r2SCAN+rVV10 predicts that SnGeTi2O6 (Pm) (remark: doubtful) has a CBM effective mass of 2.49 mₑ.
PBEsol gives BaMgTe2 (R-3m) a CBM effective mass of 0.38 mₑ.
r²SCAN predicts that gallium aluminum sulfide (GaAlS2) (Pnma) has a CBM effective mass of 0.53 mₑ.
r²SCAN predicts that CsMgSbCl6 (P312) has a CBM effective mass of 1.51 mₑ.
r²SCAN predicts that InAlBaSe2Te2 (Ama2) has a CBM effective mass of 0.45 mₑ.
TASK gives AuK3C4N4 (R3c) a CBM effective mass of 7.71 mₑ.
mBJ gives calcium tin sulfide (Ca3SnS4) (P4/mmm) a CBM effective mass of 0.19 mₑ.
LDA gives Ga2In2Se3Te (Cm) (remark: doubtful: the gap is so narrow that the bands may be inverted) a CBM effective mass of 0.05 mₑ.
PBEsol predicts that silver gold telluride (Ag3AuTe2) (R32) (remark: doubtful) has a CBM effective mass of 0.25 mₑ.
PBEsol predicts that silver aluminum gallium selenide (Ag3Al2GaSe6) (P31m) has a CBM effective mass of 0.07 mₑ.
PBEsol gives SrCu2SiS3Se (P1) a CBM effective mass of 0.43 mₑ.
HSE06 gives tin silicide (Sn3Si11) (R3m) a CBM effective mass of 0.27 mₑ.
AM05 predicts that AuAlSe2 (R-3m) has a CBM effective mass of 0.14 mₑ.
r²SCAN gives Gd4O4SeS (C2/m) a CBM effective mass of 0.99 mₑ.
HSE06 predicts that Li5HBr3F (Cm) (remark: doubtful) has a CBM effective mass of 1.14 mₑ.
PBEsol gives barium strontium zirconium oxide (BaSrZr2O6) (I-42m) a CBM effective mass of 0.71 mₑ.
r²SCAN predicts that lutetium iridium fluoride (LuIrF6) (R-3) (remark: doubtful) has a CBM effective mass of 1.70 mₑ.
HSE06 gives beryllium zinc sulfide (BeZn3S4) (P-43m) a CBM effective mass of 0.24 mₑ.
r2SCAN+SOC gives K2AgF3 (Immm) a CBM effective mass of 0.59 mₑ.
PBEsol predicts that MoWPbSrO8 (I-4) has a CBM effective mass of 1.45 mₑ.
LDA gives Bi4SSeTe4 (Pm) a CBM effective mass of 0.11 mₑ.
PBEsol predicts that AgLaSeTe (R-3m) has a CBM effective mass of 0.35 mₑ.
LAK gives rubidium scandium oxide (RbScO2) (R-3m) a CBM effective mass of 0.61 mₑ.
vdW-DF gives CsKZn2P2 (P-3m1) a CBM effective mass of 0.11 mₑ.